DFT results

## Mg₂AgAlS₄ (space group I-42m)
v2-sregTM results
hole conductivity effective mass (directional harmonic mean): 1.789 mₑ

## Cu2ZnSiSSe3 (space group Cm)
PBE0 results
calculated lowest direct bandgap: 2.459 eV
G_VRH: 31.85 GPa
Young's modulus (Voigt–Reuss–Hill average): 83.01 GPa
Poisson's ratio νH in the Hill approximation: 0.303
polycrystalline longitudinal elastic wave velocity vl: 4.781 km s⁻¹
polycrystalline shear wave velocity: 2.541 km s⁻¹

## TiNiGe (space group P-6m2), at the lattice parameters of TiIrGe
AM05 results
remark: doubtful
maximum spin magnetic moment on a single atom: 0.000 Bohr magnetons

## InGa5Sb6 (space group R3), -2% biaxial strain in the (0001) plane
r2SCAN meta-GGA results
calculated lowest direct bandgap: 0.297 eV